Computed values

At the DFT-PBEsol level, PbMn2BaGe (#63) (remark: not the ground state; doubtful: the cell and its end members may not have kept one structure) shows an enthalpy of mixing ΔH_mix from the I4/mmm end members BaMn2Ge2 and BaMn2Pb2 of 31.49 meV/atom.